formula	symmetry	case	method	least direct gap by G0W0 from r2SCAN [eV]	excess of the least direct gap over the band gap by G0W0 from r2SCAN [eV]
Mg3BN3	P63/mmc	start: r²SCAN	G0W0 from r2SCAN	3.29	0.00
P1 Sr1	P6̄2m	start: r²SCAN	G0W0 from r2SCAN	2.12	0.59